With a hydrogen-like model (on r²SCAN+rVV10's band mass), we obtain for the K interstitial (K_{i}) in Sb2AsS2 in C2/m, #12 (remark: a hydrogen-like estimate) a donor transition level below the conduction band minimum of 0.00 eV and a deepest defect level measured from the nearest band edge of 0.00 eV.

Calculations on the H interstitial (H_{i}) in antifluorite potassium telluride with r²SCAN, against HSE06's band edges yield a donor transition level below the conduction band minimum of 1.23 eV, an acceptor ionisation energy (EA − EV) of 1.70 eV, a deepest defect level measured from the nearest band edge of 1.23 eV and an E_f(H_i⁺, EF = E_VBM) of 0.39 eV.

With r²SCAN, against HSE06's band edges, we obtain for the Zn interstitial (Zn_{i}) in lutetium hafnate (Lu2Hf2O7) in C2/m, #12 a donor transition level below the conduction band minimum of 1.93 eV, an acceptor ionisation energy (EA − EV) of 5.08 eV and a deepest defect level measured from the nearest band edge of 1.93 eV.

With r²SCAN, against HSE06's band edges, we obtain for the Zn interstitial (Zn_{i}) in periclase (magnesium oxide) a donor transition level below the conduction band minimum of 0.92 eV and a deepest defect level measured from the nearest band edge of 1.20 eV.

With r²SCAN, against HSE06's band edges, we obtain for the Cu interstitial (Cu_{i}) in Zr3SnO8 in P-43m, #215 a donor transition level below the conduction band minimum of 0.71 eV, a deepest defect level measured from the nearest band edge of 1.99 eV and an acceptor ionisation energy (EA − EV) of 5.06 eV.

With r²SCAN+rVV10, against HSE06's band edges, we obtain for the Be interstitial (Be_{i}) in AgGaTeSe in I212121, #24 a donor transition level below the conduction band minimum of 0.41 eV and a deepest defect level measured from the nearest band edge of 0.41 eV.

Calculations on a Ge-for-Ta substitution (Ge_{Ta}) in ferroelectric lithium tantalate with r²SCAN, against HSE06's band edges yield a donor transition level below the conduction band minimum of 4.25 eV, an acceptor ionisation energy (EA − EV) of 1.13 eV and a deepest defect level measured from the nearest band edge of 1.13 eV.

With r²SCAN, against HSE06's band edges, we obtain for an Ag-for-Fe substitution (Ag_{Fe}) in marcasite iron ditelluride in Pnnm, #58 a donor transition level below the conduction band minimum of 0.74 eV, an acceptor ionisation energy (EA − EV) of 0.61 eV, a deepest defect level measured from the nearest band edge of 0.49 eV, a defect emission peak energy of 0.56 eV and a classical capture barrier of 1.52 eV.